BLYP+D3 predicts that F (space group R-3m) (at 4.5 GPa) has a lowest optical phonon at the zone centre (negative if imaginary) of 92.72 cm⁻¹.
PET-OMat-S (machine-learned potential) predicts that the cadmium mercury zinc sulfide CdHg3ZnS5 (space group R3m) has a lowest optical phonon at the zone centre (negative if imaginary) of 21.47 cm⁻¹, a mean lattice thermal conductivity at 300 K of 1.109 W/(m K), a lattice thermal conductivity across the c axis at 300 K of 1.248 W/(m K) and a mean lattice thermal conductivity at 300 K with a single isotope of each element of 1.117 W/(m K).
MACE-MPA-0 (machine-learned potential) gives the vanadium zirconium titanium nitride VZr2TiN4 (space group Cmmm) a volume of 10.9 Å³ per atom.
DFT (PBEsol) predicts that the barium lead tungsten oxide BaPbWO6 (space group P312) (at 2 GPa) has a static dielectric constant of 24.7.
r²SCAN+D3(BJ)-ATM predicts that Y3Zn2Ga (space group P4/mmm) has a calculated band gap of 0.00 eV.
PET-OMat-S (machine-learned potential) predicts that the calcium nickel oxide CaNi4O8 (space group R-3m) (-1.5% uniaxial strain along [0001]) has an energy relative to the unstrained cell of 0.957 meV/atom and a uniaxial stress, positive in tension of -1.722 GPa.
DFT (PBEsol) predicts that TaFeNiGa (space group I-4m2) has a magnetic moment of 0.35 μB per atom.
r2SCAN meta-GGA predicts that MgInGa4O8 (space group F-43m) has a density of states within about 0.4 eV of the Fermi level of 0.093 states/eV per atom.